Simulation summary

We ran HSE06+SOC on holes in monoclinic cobalt diantimonide in P21/c, No. 14 and found that its maximum PF/τ at 300 K is 4.4 ×10¹⁰ W/(m K² s), its maximum PF/τ at 600 K is 16 ×10¹⁰ W/(m K² s) and its maximum PF/τ at 900 K is 29 ×10¹⁰ W/(m K² s).
When holes in AlIn3As4 in P-43m, No. 215 is calculated with r2SCAN+SOC (remark: The undoped crystal's own electrons and holes change the coefficient by 10 μV/K or more up to 10¹⁸ per cm³ at 900 K, and the second set's often at heavier doping and lower temperature too. Those values hang on the gap, and on giving electrons and holes the same relaxation time. r2SCAN usually makes a gap too narrow. HSE06 gives these bands a gap of 0.93 eV), the maximum PF/τ at 300 K is 9.0 ×10¹⁰ W/(m K² s), the maximum PF/τ at 600 K is 33 ×10¹⁰ W/(m K² s) and the maximum PF/τ at 900 K is 66 ×10¹⁰ W/(m K² s).